Calculated properties

| Crystal | Space group | System | Method | Remark | Result |
|---|---|---|---|---|---|
| Ba2CaS3 | #164 | As_S (next to 3 Ba and 3 Ca), 1-in-12 replacement | HLE17 | - | total spin moment per cell 0.995 μB; largest local magnetic moment (spin contribution) 0.389 μB |
| Na2CdPbO4 | #10 | neutral v_Na (site 1 of 2), supercell size: 32 atoms | r2SCAN+rVV10 | - | total spin moment per cell 1 μB; largest local magnetic moment (spin contribution) 0.145 μB |
| AgInGeS4 | I-4 | P substituting for S, 1 in 20 | DFT (LDA) | - | total spin moment per cell 1 μB; largest local magnetic moment (spin contribution) 0.711 μB |
| SrCuMnSe3 | #63 | neutral v_Mn, supercell size: 36 atoms | HSEsol | - | total spin moment per cell 17.07 μB; largest local magnetic moment (spin contribution) 4.364 μB |
| wurtzite MgSe | P63mc | Ga substituting for Mg, 1 in 24 | WC | doubtful: the moment doesn't fit the electron count, so bands are partly filled on this k-mesh | total spin moment per cell 0.750 μB; largest local magnetic moment (spin contribution) 0.203 μB |
| CsK2ScP2O8 | P-3m1 | neutral H interstitial, 28-atom cell | DFT-r2SCAN | doubtful | total spin moment per cell 1 μB |
| AuCoO2 | P63/mmc | Ni substituting for Co, 1 in 8 | r2SCAN+rVV10 | - | total spin moment per cell 1 μB; largest local magnetic moment (spin contribution) 1.322 μB |
| SiO2 (silicon(IV) oxide) | #122 | Ga_Si, 1-in-16 replacement | r2SCAN+rVV10 | - | total spin moment per cell 1 μB; largest local magnetic moment (spin contribution) 0.131 μB |